1. SnGe<sub>5</sub> (P3m1, No. 156), Mn atom occupying a Sn lattice site, site fraction 1/4: PBE a-axis lattice constant 4.117 Å, unit cell dimension c 10.31 Å, average of the 4 shortest interatomic distances from the doping site 2.448 Å, relative change in mean atomic volume -2.729 %
2. MgCd<sub>3</sub>Se<sub>2</sub>Te<sub>2</sub> (Pm, No. 6): PBEsol a-axis lattice constant 7.249 Å, unit cell dimension b 4.440 Å, unit cell dimension c 7.662 Å
3. FeNi2Ge (P4/mmm), Bi substituting for Ge, 12.5% Bi: PBEsol (remark: not the ground state) a-axis lattice constant 3.569 Å, unit cell dimension c 3.605 Å, average of the 12 shortest interatomic distances from the doping site 2.628 Å, relative change in mean atomic volume 2.752 %
4. GaAlNAs (Pmc2<sub>1</sub>, No. 26), O atom occupying a N lattice site, with 12.5% oxygen: PBE a-axis lattice constant 3.595 Å, unit cell dimension b 6.253 Å, unit cell dimension c 5.893 Å, average of the 4 shortest interatomic distances from the doping site 2.091 Å, relative change in mean atomic volume 0.887 %
5. nitratine (NaNO<sub>3</sub>) (R-3c, No. 167), Zn atom occupying a Na lattice site, site fraction 1/8: PBEsol a-axis lattice constant 5.018 Å, unit cell dimension c 16.46 Å, average of the 6 shortest interatomic distances from the doping site 2.138 Å, relative change in mean atomic volume -3.548 %
6. Hf<sub>3</sub>S<sub>4</sub>Se<sub>2</sub>, Br atom occupying a S lattice site (site 1 of 2) in a sheet, with 25% bromine: PBEsol a-axis lattice constant 3.618 Å, unit cell dimension b 18.85 Å, out-of-plane distance between the outermost atoms 3.214 Å, average of the 3 shortest interatomic distances from the doping site 2.781 Å, relative change in area per atom -0.530 %
7. PtPdSi<sub>4</sub> (R-3m, No. 166): PBE a-axis lattice constant 4.368 Å, unit cell dimension c 17.10 Å, theoretical density 7.295 g/cm^3, mean nearest-neighbor separation 2.523 Å, closest atom–atom distance 2.517 Å
8. D019 MgCd3 (P63/mmc): PBE a-axis lattice constant 6.285 Å, unit cell dimension c 5.121 Å [experiment: a = 6.2, c = 5.1 Å (D0_19)]
9. VNbO<sub>5</sub> (Pm, No. 6): PBEsol a-axis lattice constant 3.773 Å, unit cell dimension b 3.610 Å, unit cell dimension c 6.420 Å, theoretical density 4.342 g/cm^3, mean nearest-neighbor separation 1.805 Å, avg. distance from V to its 6 NNs 1.901 Å
10. gamma-Ge<sub>3</sub>N<sub>4</sub> (Fd-3m, No. 227), Zr atom occupying a Ge lattice site (6-fold site), site fraction 1/12: PBEsol a-axis lattice constant 8.332 Å, average of the 6 shortest interatomic distances from the doping site 2.131 Å, relative change in mean atomic volume 3.083 %
11. TaNb<sub>3</sub>CN<sub>3</sub> (Pmm2, No. 25): PBEsol a-axis lattice constant 2.853 Å, unit cell dimension b 2.959 Å, unit cell dimension c 10.22 Å
12. Nb<sub>5</sub>C<sub>2</sub>N<sub>3</sub> (Cm, No. 8), Ta atom occupying a Nb lattice site (site 3 of 5), site fraction 1/15: PBE a-axis lattice constant 7.744 Å, unit cell dimension b 2.999 Å, unit cell dimension c 10.05 Å, average of the 6 shortest interatomic distances from the doping site 2.239 Å, relative change in mean atomic volume -0.009 %
13. Sc2CdS4 (I41/amd), Ca substituting for Cd, 1 in 4: PBEsol a-axis lattice constant 7.583 Å, unit cell dimension c 10.75 Å, average of the 4 shortest interatomic distances from the doping site 2.612 Å, relative change in mean atomic volume 1.694 %
14. YSc2In2N5 (Immm), Si substituting for N (next to 2 In and 4 Sc), 20% Si: PBE a-axis lattice constant 3.228 Å, unit cell dimension b 5.696 Å, unit cell dimension c 16.67 Å, average of the 6 shortest interatomic distances from the doping site 2.782 Å, relative change in mean atomic volume 19.59 %
15. Hf<sub>2</sub>S<sub>3</sub>Se (P3m1, No. 156): PBE+D3(BJ) a-axis lattice constant 3.540 Å, unit cell dimension c 12.20 Å
16. Cd<sub>8</sub>Zn<sub>4</sub>Se<sub>5</sub>S<sub>3</sub>Te<sub>4</sub> (P1, No. 1), Au atom occupying a Cd lattice site (site 5 of 8), with 6.25% gold: PBEsol a-axis lattice constant 8.068 Å, unit cell dimension b 8.374 Å, unit cell dimension c 11.03 Å, average of the 4 shortest interatomic distances from the doping site 2.685 Å, relative change in mean atomic volume -0.971 %